Computed values

crystal, space group, case, method, remark, top optical phonon [cm-1]
MgZnSSe, R3m, +1.5% biaxial strain in the (10-10) plane, PBEsol, without LO-TO splitting, 371
Au6MgAl, Fm-3m, -, PET-OMat-S (machine-learned potential), without LO-TO splitting, 209
MgCdGe2As4, I-4, +1% uniaxial strain along [100], PET-OMat-S (machine-learned potential), without LO-TO splitting, 277
Hf2ZrSe4Te2, P3m1, at 3 GPa, rVV10, without LO-TO splitting, 245
CsSbBr6, R-3, on the lattice of CsSbCl6, PBEsol, without LO-TO splitting, 223
Cd3BeS2Te2, P3m1, at 6 GPa, PBEsol, without LO-TO splitting, 609
Ag3PS4, P-43m, +1.5% biaxial strain in the (111) plane, HSE06, without LO-TO splitting, 500
Fe5NiGa2, I4/mmm, -, HSE06, without LO-TO splitting, 285